formula & space group & system & functional & remark & result \\
\hline
vacant O site near the interface of SiO$_2$ on 4H-SiC (0001) and (000-1) & - & depth 3.1 Å from interface 1 into amorphous SiO$_2$, 4H-SiC Si face (0001) & HSE06 & one site in one model; a metastable level; this method missed its lab check & trap energy E$_T$ − E$_V$ for the +2/+1 transition, with E$_V$ of 4H-SiC 1.15 eV; trap energy E$_T$ − E$_V$ for the +1/0 transition, with E$_V$ of 4H-SiC 0.11 eV \\
amorphous In-Ga-Zn oxide (In:Ga:Zn = 1:4:1) & - & O atom (bonded to 3 Ga at 1.83 to 1.94 Å), defect-free, quenched sample 6 & r2SCAN & such values missed their lab check; a learned potential made the glass & C_Q (e²qQ/h) of ¹⁷O 5.68 MHz; EFG tensor asymmetry 0.13 \\
rutile TiO$_2$ & P4$_2$/mnm & Ir$_\text{Ti}$ center, spin state with total moment 1 μB for defect charge 0 and 0 μB for defect charge -1 & r2SCAN + one-dimensional multiphonon theory with HSE06 coupling & depends on the cell's size; depends on where the coupling is taken; such values missed their lab check badly, and real capture can be far faster & σ$_n$(T = 300 K) for direct multiphonon capture of an electron at a defect of charge 0 5.5e-18 cm² \\
reaction CH* → C* + H* on Al/Cu-terminated θ-CuAl2(101) & - & - & harmonic transition-state theory on rev-vdW-DF2 & this method missed its lab check on barriers & log10 of the forward rate coefficient in s⁻¹ at 200 °C 0.6; log10 of the forward rate coefficient in s⁻¹ at 300 °C 2.8; log10 of the forward rate coefficient in s⁻¹ at 400 °C 4.4 \\